Calculated properties

Crystal, Space group, System, Method, Remark, Result, observed
MoCoNiSi6, "Imm2, No. 44", -, r²SCAN, -, density of states within about 0.2 eV of the Fermi level 0.251 states/eV per atom, -
Fe2ZrSi2, I4/mmm, "+2.4% biaxial strain in the (001) plane, other dimensions held", PBE, -, "density of states within about 0.2 eV of the Fermi level 0.669 states/eV per atom; energy relative to the unstrained cell 18.66 meV/atom; mean in-plane stress, positive in tension 8.770 GPa", -
La2MoN2O2, "P-6m2, No. 187", at p = 2.5 GPa, PBE, -, density of states within about 0.2 eV of the Fermi level 0.228 states/eV per atom; largest spin moment on one atom 0.589 μB, -
CoTaSe2Te2, "P-6m2, No. 187", -, r²SCAN+rVV10, -, density of states within about 0.2 eV of the Fermi level 0.653 states/eV per atom, -
W2Si3C5, "I-4m2, No. 119", (001)-plane biaxial strain: -1%, r²SCAN+rVV10, "doubtful: the average over energy may be far from the value at the Fermi level itself, and can even change the other way", density of states within about 0.2 eV of the Fermi level 0.324 states/eV per atom, -
VSnPtSe6, P3m1, +1% biaxial strain in the (0001) plane, PBEsol, -, density of states within about 0.2 eV of the Fermi level 0.381 states/eV per atom; spin polarisation near the Fermi level 71.62 %; largest spin moment on one atom 1.853 μB, -
Sr2ZrRuO6, "I4/m, No. 87", -, r²SCAN, -, density of states within about 0.2 eV of the Fermi level 0.256 states/eV per atom; spin polarisation near the Fermi level -100 %; largest spin moment on one atom 1.459 μB, -
AgCuAl2, "P4mm, No. 99", at the lattice parameters of AgCuIn2, rev-vdW-DF2, -, density of states within about 0.2 eV of the Fermi level 0.424 states/eV per atom, -
CdPbPCl, "P3m1, No. 156", -, r²SCAN, -, density of states within about 0.2 eV of the Fermi level 0.244 states/eV per atom, -
RhCo2Ni, "Pmm2, No. 25", -, revPBE, -, density of states within about 0.2 eV of the Fermi level 0.969 states/eV per atom; mean Fermi velocity 2.828 10⁵ m/s; spin polarisation near the Fermi level -46.24 %; largest spin moment on one atom 1.937 μB, -
Ge2Ti2Te5, "P-3m1, No. 164", -, rev-vdW-DF2, -, density of states within about 0.2 eV of the Fermi level 0.734 states/eV per atom, -
ZrCl3, P63/mcm, -1% biaxial strain in the (11-20) plane, PBE+D3(BJ), doubtful, density of states within about 0.2 eV of the Fermi level 0.378 states/eV per atom, -
SrPdO2, "P4/mmm, No. 123", -, PBEsol, doubtful, density of states within about 0.2 eV of the Fermi level 0.516 states/eV per atom, -
Ag2NiSn, "Pm, No. 6", -, r²SCAN, -, density of states within about 0.2 eV of the Fermi level 0.406 states/eV per atom, -
MnRuCo2Sn2, "P-3m1, No. 164", -, PBEsol, -, density of states within about 0.2 eV of the Fermi level 0.465 states/eV per atom; spin polarisation near the Fermi level 48.24 %; largest spin moment on one atom 3.341 μB, -
HfFe5Sn2Ge2, "Cm, No. 8", "ε_biax = +3% in the (100) plane, all other strains zero", PBE, -, "density of states within about 0.2 eV of the Fermi level 0.789 states/eV per atom; spin polarisation near the Fermi level -30.14 %; largest spin moment on one atom 2.533 μB; energy relative to the unstrained cell 22.25 meV/atom; mean in-plane stress, positive in tension 6.421 GPa", -
B2 cobalt aluminide, "Pm-3m, No. 221", -, PW91, -, density of states within about 0.2 eV of the Fermi level 0.430 states/eV per atom; mean Fermi velocity 2.850 10⁵ m/s; shear modulus (Hill average) 107.9 GPa; Young's modulus (Hill average) 270.0 GPa; elastic constant C11 280.2 GPa; elastic constant C12 131.0 GPa, Young's modulus = 294 GPa (B2)
TaPtTe4, "C2/m, No. 12", -, rev-vdW-DF2, -, density of states within about 0.2 eV of the Fermi level 0.612 states/eV per atom, -
VSn2PtS8, -, "freestanding sheet, in-plane ε_xx = ε_yy = -0.8%", PBEsol, -, "density of states within about 0.2 eV of the Fermi level 0.256 states/eV per atom; spin polarisation near the Fermi level 99.67 %; largest spin moment on one atom 1.171 μB; energy relative to the unstrained cell 1.339 meV/atom; mean in-plane stress, positive in tension -0.739 N/m", -
MgGa2Sb2, R-3m, -, LDA, -, density of states within about 0.2 eV of the Fermi level 0.146 states/eV per atom, -
AlRu, "Pm-3m, No. 221", at the lattice parameters of HfRu, revPBE, -, density of states within about 0.2 eV of the Fermi level 1.148 states/eV per atom; mean Fermi velocity 4.077 10⁵ m/s; shear modulus (Hill average) 47.13 GPa; Young's modulus (Hill average) 111.0 GPa; elastic constant C11 112.8 GPa; elastic constant C12 29.79 GPa, "unstrained AlRu (B2, Pm-3m): Young's modulus = 267 GPa"
TiNbRu4Al2, "Pmm2, No. 25", -, PBE, -, density of states within about 0.2 eV of the Fermi level 0.705 states/eV per atom, -
monoclinic titanium monoxide, -, -, LDA, -, density of states within about 0.2 eV of the Fermi level 0.400 states/eV per atom, -
LiGaSSe, "P3m1, No. 156", "ε_biax = +2% in the (0001) plane, all other strains zero", r²SCAN+rVV10, -, density of states within about 0.2 eV of the Fermi level 0.157 states/eV per atom, -
HfMoN2, "P-6m2, No. 187", -, PBEsol, -, density of states within about 0.2 eV of the Fermi level 0.446 states/eV per atom; mean Fermi velocity 4.794 10⁵ m/s, -
Cd4SSeTe2, "C2/m, No. 12", -, PBE, -, density of states within about 0.2 eV of the Fermi level 0.281 states/eV per atom, -
GaAl2PN4, "Pmm2, No. 25", -, PBE+D3(BJ), -, density of states within about 0.2 eV of the Fermi level 0.149 states/eV per atom, -
NiAs2, Fm-3m, -, r²SCAN, -, density of states within about 0.2 eV of the Fermi level 0.283 states/eV per atom; mean Fermi velocity 5.517 10⁵ m/s, -
RuNiGe2, Pmc21, -, vdW-DF-cx, -, density of states within about 0.2 eV of the Fermi level 0.284 states/eV per atom, -
HfVS4, -, freestanding sheet, PBEsol, -, density of states within about 0.2 eV of the Fermi level 0.492 states/eV per atom; spin polarisation near the Fermi level 91.98 %; largest spin moment on one atom 1.001 μB, -
Si3C, "P21/m, No. 11", at the lattice parameters of Ge3C, PBE, -, density of states within about 0.2 eV of the Fermi level 0.181 states/eV per atom, -
Ti2CN, P4/mmm, -, r²SCAN, -, density of states within about 0.2 eV of the Fermi level 0.303 states/eV per atom; mean Fermi velocity 6.287 10⁵ m/s, -